Rb3Li3Zn2CdS6 (F222) / PBEsol / conduction-band effective mass: 0.25 mₑ
F4GeMg (P1, No. 1) / HSEsol (remark: doubtful) / conduction-band effective mass: 1.67 mₑ
ε-InSe / r2SCAN+D3(BJ) / conduction-band effective mass: 0.12 mₑ [observed: InSe (phase not stated): electron mass = 0.143 m_e]
MgS2SeZn2 (Imm2, No. 44) / SOGGA / conduction-band effective mass: 0.17 mₑ
Cu3Al3SiSe8 (P-4) / TASK (remark: doubtful) / conduction-band effective mass: 0.43 mₑ
Zn3As2O6 (P21/c) / r2SCAN (remark: doubtful) / conduction-band effective mass: 0.94 mₑ
AlClHgS (P3m1, No. 156) / HISS+SOC / conduction-band effective mass: 0.28 mₑ
AlAs3BGa (Imm2, No. 44) / PBEsol (remark: doubtful) / conduction-band effective mass: 0.33 mₑ